cubic Bi1 Pd1 Sn1 (F-43m) / r²SCAN+rVV10 / states at the Fermi level per eV per atom of its element (Pd 4d): 0.28 / states at the Fermi level per eV per atom of its element (Sn 5s): 0.17 / states at the Fermi level per eV per atom of its element (Sn 5p): 0.66 / states at the Fermi level per eV per atom of its element (Bi 6s): 0.13 / states at the Fermi level per eV per atom of its element (Bi 6p): 0.56
tetragonal Cr1 Cu2 Ni9 (P4/mmm) / DFT (r2SCAN) / net moment: 0.6 μB/atom